Within transition-state theory on PBEsol with r2SCAN+rVV10's prefactor, F_1 on Pt(111) (remark: the same calculation in r2SCAN+rVV10 missed its lab check on barriers) is found to have a rate per path of hopping in the easiest direction (25 °C) of 1.9e+09 s⁻¹, a rate per path of hopping in the easiest direction (100 °C) of 8.2e+09 s⁻¹, a rate per path of hopping in the easiest direction (250 °C) of 4.5e+10 s⁻¹ and a rate per path of hopping in the easiest direction (400 °C) of 1.2e+11 s⁻¹.

Within RPBE + harmonic transition-state theory on rescaled r2SCAN geometries and vibrations, S$_\text{i}$ migration in Ta (tantalum) [Im$\bar{3}$m] (at 1 bar S$_2$, assuming a dilute solution and no compound formation) (remark: not checked against measurements; beyond the dilute limit, so only a formal value) is found to have a log10 of the permeability in atoms/(m s) (100 °C) of 8.1 and a log10 of the permeability in atoms/(m s) (400 °C) of 12.2.

An O atom (neighbours In at 2.06 Å (which has 4 O), In at 2.07 Å (4 O), In at 2.17 Å (6 O); 2.48 Å from the defect) at an O vacancy (charge +2; the missing O was bonded to 3 In; nearest metals In at 2.1 Å, In at 2.2 Å, In at 2.4 Å, Ga at 3.2 Å and In at 3.3 Å) in amorphous InGaZnO$_4$ (a-InGaZnO$_4$) (broadening = 1 eV, energy calibrated to expt. ZnO peak) was studied in r2SCAN with half a core hole (remark: such values missed their lab check; a learned potential made the glass), where its onset of the O K-edge absorption (where the cross-section reaches 0.25 Mb) equals 531.02 eV, its centroid of the O K-edge absorption (over 528 to 548 eV) equals 538.05 eV, its peak energy of the O K-edge absorption (1st of 3 peaks) equals 533.0 eV, its peak energy of the O K-edge absorption (2nd of 3 peaks) equals 536.2 eV and its peak energy of the O K-edge absorption (3rd of 3 peaks) equals 541.0 eV.

Si3Ge (P-4m2) with Tl on 4.17% of the Si sites (1.5×10²¹ cm⁻³) (ordered alloy, periodic array of neutral dopants, site beside 2 Si and 2 Ge, at the undoped r2SCAN lattice, site symmetry mm2, no spin-orbit coupling) was studied in HSE06 on r2SCAN geometries (remark: not checked against measurements; another form is close in energy, and other methods may prefer it), where its Fermi level below the valence band edge (undoped host with as many holes in rigid bands) equals 0.423 eV and its density of states at the Fermi level (undoped host with as many holes in rigid bands) equals 5.9e+21 per eV per cm³.

An O atom (bonded to 1 In, 1 Ga and 1 Zn; 3.40 Å from the defect) at an O vacancy holding one H (charge -1; as H on metal; the missing O was bonded to 1 Ga and 2 Zn; nearest metals Zn at 1.6 Å, Ga at 1.6 Å, Zn at 2.6 Å, Zn at 2.7 Å and Zn at 3.4 Å) in a-In–Ga–Zn–O with cation ratio In:Ga:Zn = 2:1:1 was studied in r2SCAN (remark: not checked against measurements; a learned potential made the glass; it may ionize in a larger cell; metals trap two of the electrons, and in HSE06 such forms are almost never as stable as charge +1; without the cell's charged background, about 0.2 eV higher per unit of positive charge; with the core hole its sign may differ), where its initial-state O 1s binding-energy shift (relative to its element's mean in the defect-free film) equals -0.38 eV and its initial-state O 1s binding-energy shift (relative to the same atom without the defect) equals -0.11 eV.

A Si–vacancy defect pair (SiAs–VAs) in ZB gallium arsenide (charge -1, spin 1/2, about C1 symmetry, nucleus: Si with 4 Ga at 2.35 to 2.41 Å, part of the defect, 4.6 Å from the atom with the most spin) was studied in HSE06 (remark: this charge is never the stable one), where its net spin on the atom (in its Voronoi cell) equals 0.002 electrons and its net p spin on the atom (in its PAW sphere) equals 0.001 electrons.

An O atom (bonded to 3 In and 1 Zn; 2.82 Å from the defect) at an O vacancy with one H 4.2 Å away (charge -1; as H on metal; the missing O was bonded to 1 In and 2 Ga; the metals nearest to the vacant site are Zn at 1.7 Å, In at 1.8 Å, In at 2.3 Å, In at 2.4 Å and Ga at 3.5 Å) in amorphous In-Ga-Zn oxide (In:Ga:Zn = 4:1:1) was studied in HSE06 on r2SCAN geometries (remark: such values missed their lab check; a learned potential made the glass; metals trap two of the electrons, and in HSE06 such forms are almost never as stable as charge +1), where its quadrupole coupling C_Q of ¹⁷O equals 4.12 MHz.

Within RPBE on r2SCAN geometries, dissolved Ir in TaC [Fm-3m] (rich limits set by the pure elements or spontaneous vacancies, ignoring other compounds) (remark: the same calculation in r2SCAN missed its lab check) is found to have an equilibrium activation energy of diffusion by Ta vacancies, from its most stable site (Ta-rich) of 6.55 eV, an equilibrium activation energy of diffusion by C vacancies, from its most stable site (Ta-rich) of 3.71 eV, an equilibrium activation energy of diffusion by Ta vacancies, from its most stable site (C-rich) of 6.14 eV and an equilibrium activation energy of diffusion by C vacancies, from its most stable site (C-rich) of 4.96 eV.

Within r2SCAN, an In atom (bonded to 5 O; to 6 O without the defect; 1.78 Å from the defect) at an O vacancy (charge +2; the missing O was bonded to 3 In; nearest metals In at 1.8 Å, In at 2.1 Å, In at 2.5 Å, In at 3.3 Å and Ga at 3.3 Å) in amorphous In-Ga-O with In:Ga = 2:1 (remark: such values missed their lab check, which had only other elements; a learned potential made the glass; includes a lasting rearrangement of the glass) is found to have a quadrupole coupling C_Q of ¹¹⁵In of 117 MHz and a field-gradient asymmetry η of 0.74.

SiCl$_2$I* → SiCl$_2$* + I* on the Si-terminated Mo$_5$Si$_3$(110) surface was studied in optB88-vdW//rev-vdW-DF2 (remark: the same calculation in rev-vdW-DF2 missed its lab check; the saddle is mainly another motion than the bond's breaking), where its activation barrier from the adsorbed reactant equals 0.11 eV.

A F–H defect pair (F$_\text{i}$–H$_\text{i}$) in wurtzite gallium nitride [P6$_3$mc] (total magnetic moment 1 μB for q = +1 and 0 μB for q = 0, metastable configuration at q = 0) was studied in DD-r2SCAN (remark: the same atoms are lower as another defect; such barriers missed their lab check, and real ones can be far lower), where its classical capture barrier from the configuration-coordinate curves (electron capture at charge +1) equals 0.61 eV.

Substitutional Co (CoC) in cubic diamond (carbon) (spin state with total moment 2 μB for defect charge -1 and 3 μB for defect charge -2) was studied in DD-r2SCAN (remark: such barriers missed their lab check, and real ones can be far lower), where its classical capture barrier from the configuration-coordinate curves (electron capture at charge -1) equals 0.68 eV and its Marcus capture barrier (electron capture at charge -1) equals 0.65 eV.

Within r2SCAN, an O atom (bonded to 1 Ga and 3 Zn; 3.24 Å from the defect) at interstitial H (charge +1; as a hydroxyl; nearest metals Ga at 2.2 Å, Ga at 2.4 Å, Zn at 2.5 Å, Zn at 2.7 Å and Zn at 2.9 Å) in amorphous Ga-Zn-O with Ga:Zn = 1:2 (remark: not checked against measurements; a learned potential made the glass; without the cell's charged background, about 0.2 eV higher per unit of positive charge; with the core hole its sign may differ) is found to have an initial-state O 1s binding-energy shift (relative to its element's mean in the defect-free film) of 0.31 eV and an initial-state O 1s binding-energy shift (relative to the same atom without the defect) of 0.22 eV.

An O atom (bonded to 2 In and 2 Zn; 3.72 Å from the defect) at an O vacancy (charge 0; the missing O was bonded to 3 In and 1 Zn; nearest metals In at 2.0 Å, Zn at 2.4 Å, In at 2.5 Å, In at 2.5 Å and In at 3.0 Å) in amorphous In-Ga-Zn oxide (In:Ga:Zn = 1:3:6) was studied in r2SCAN (remark: such values missed their lab check; a learned potential made the glass; it may ionize in a larger cell), where its quadrupole coupling C_Q of ¹⁷O equals -2.10 MHz and its field-gradient asymmetry η equals 0.63.

Within r2SCAN+rVV10 on r2SCAN geometries, a single Co interstitial in low-density amorphous SiO$_2$ (in charge state 0, mean value across supercells) (remark: not checked against measurements; the glass is a bond-switching model; an electronic state is unsure) is found to have a barrier to migrate 10 Å from its lowest site of 1.17 eV.

Within BEEF-vdW on rescaled rev-vdW-DF2 geometries, S substituting for one Si atom in the top layer of Si/Ti-terminated TiSi(210) (axes b < c < a) (remark: the same calculation in rev-vdW-DF2 missed its lab check on pure metals) is found to have a substitution energy (S taken from gaseous H2S minus H2, Si returned to solid Si) of -1.40 eV and a segregation energy (from the like site 5.0 Å deep, negative if this site is favored) of -1.79 eV.